Simulation summary

Ga3NAsSb (Imm2)
functional: r2SCAN meta-GGA
density of states within about 0.2 eV of the Fermi level: 0.173 states/eV per atom

In2AlSb3 (Pmmn), (010) surface, 11.7 Å film
functional: HSE06 hybrid DFT
remark: doubtful
density of states within about 0.2 eV of the Fermi level: 0.274 states/eV per atom

CaIrGaSn (Cmc21)
functional: DFT (PBEsol)
density of states within about 0.2 eV of the Fermi level: 0.470 states/eV per atom
shear modulus (Hill average): 39.18 GPa
Young's modulus (Hill average): 101.1 GPa
Poisson's ratio (Hill average): 0.290
longitudinal speed of sound in a polycrystal: 3.912 km/s
transverse speed of sound in a polycrystal: 2.126 km/s

(10-10) YZrP2 surface (R-3m), 6.6 Å thick film
functional: r2SCAN meta-GGA
density of states within about 0.2 eV of the Fermi level: 0.633 states/eV per atom